Simulation summary

formula & symmetry & system & functional & remark & result \\
\hline
monoclinic gallium oxide & - & (100)-plane biaxial strain: -2% & PBEsol & - & strain energy 6.677 meV per atom; mean biaxial stress (tension positive) -4.896 GPa \\
anti-K2NiF4-type Ba$_4$Sb$_2$O & - & +3% uniaxial strain parallel to [110] & PBE+D3(BJ) & - & strain energy 6.366 meV per atom; axial stress under uniaxial loading (tensile positive) 1.865 GPa \\
LiF & Fm-3m & +1% uniaxial strain along [001], other dimensions held & MACE-MPA-0 (machine-learned potential) & - & strain energy 0.296 meV per atom; axial stress under uniaxial loading (tensile positive) 1.082 GPa \\
ordered Hf$_{0.25}$Zr$_{0.75}$O$_2$ & Amm2, #38 & +1.5% uniaxial strain parallel to [010] & PBE & - & strain energy 1.549 meV per atom; axial stress under uniaxial loading (tensile positive) 2.961 GPa \\
MoS2 & - & sheet, -1% biaxial strain in its plane & PBEsol & - & strain energy 2.938 meV per atom; mean normal membrane stress (tension positive) -1.530 N/m \\
titanium dioxide(B) & C2/m, #12 & (100)-plane biaxial strain: +0.75% & rigid-ion Morse (force field) & doubtful: it relaxed to a cell whose proportions differ from the given one's by over 8% & strain energy 0.870 meV per atom; mean biaxial stress (tension positive) 1.381 GPa \\
WPI & - & sheet, in-plane ε$_{xx}$ = ε$_{yy}$ = -1.5% & PBE & - & strain energy 5.304 meV per atom; mean normal membrane stress (tension positive) -1.703 N/m \\
Pb6ZnSe7 & R-3m & +3.6% uniaxial strain along [0001] & PBEsol & - & strain energy 5.158 meV per atom; axial stress under uniaxial loading (tensile positive) 1.761 GPa \\
Au$_3$Na$_4$ & Cmmm, #65 & (001)-plane biaxial strain: -0.5% & MACE-MPA-0 (machine-learned potential) & - & strain energy 0.153 meV per atom; mean biaxial stress (tension positive) -0.218 GPa \\
MoV$_2$TaO$_6$ & R3, #146 & -0.5% uniaxial strain parallel to [0001] & CHGNet 0.3.0 (machine-learned potential) & doubtful: it relaxed to a cell whose proportions differ from the given one's by over 8% & strain energy 0.059 meV per atom; axial stress under uniaxial loading (tensile positive) -0.320 GPa \\
lithium orthoantimonate & I4/mmm, #139 & (001)-plane biaxial strain: +0.8% & vdW-DF-cx & - & strain energy 1.135 meV per atom; mean biaxial stress (tension positive) 2.326 GPa \\
hexagonal InGaO3 & P63/mmc & -3% biaxial strain in the (11-20) plane & PET-OMat-S (machine-learned potential) & - & strain energy 16.31 meV per atom; mean biaxial stress (tension positive) -7.132 GPa \\
In3Ga4AlAs8 & Pm & +1% biaxial strain in the (001) plane & PBE & - & strain energy 1.679 meV per atom; mean biaxial stress (tension positive) 1.109 GPa \\
ZnAgMn$_6$N$_2$ & P4/mmm, #123 & +2.4% uniaxial strain parallel to [100] & MACE-MPA-0 (machine-learned potential) & - & strain energy 3.293 meV per atom; axial stress under uniaxial loading (tensile positive) 3.664 GPa \\
rhombohedral AlBiO$_3$ & R3c, #161 & +2.4% uniaxial strain parallel to [0001] & PBEsol & - & strain energy 3.973 meV per atom; axial stress under uniaxial loading (tensile positive) 5.063 GPa \\
SnSi$_5$ & P3m1, #156 & (0001)-plane biaxial strain: -1.2% & TPSS & - & strain energy 3.646 meV per atom; mean biaxial stress (tension positive) -2.078 GPa \\